crystal & symmetry & system & theory & remark & result \\
\hline
Mo5Ta2Ti & #139 & - & hybrid DFT (HSE06) & doubtful: it includes the strain energy of another functional's geometry & formation energy per atom -0.13 eV atom⁻¹ \\
RbKCuP & P21/m & - & hybrid DFT (HSE06) & - & conduction-band effective mass 0.43 m0 \\
MnFe8Pt2Pd & Amm2 & +2.25% shear strain between [001] and [010] & DFT (r2SCAN) & not the ground state & mean nearest-neighbour (NN) spacing 2.543 Å; shortest Fe–X distance (X in the first shell) 2.515 Å; longest Fe–X distance (X = first-shell neighbor) 2.831 Å \\
La3Sb2Te & #164 & - & hybrid DFT (HSE06) & - & elastic constant C33 81.69 GPa; elastic constant C44 48.10 GPa; polycrystalline Poisson's ratio ν (Hill average) 0.258; aggregate compressional wave velocity VP 3.975 km s⁻¹; vt (polycrystal) 2.269 km s⁻¹; Debye temperature from elastic wave velocities 230.6 K \\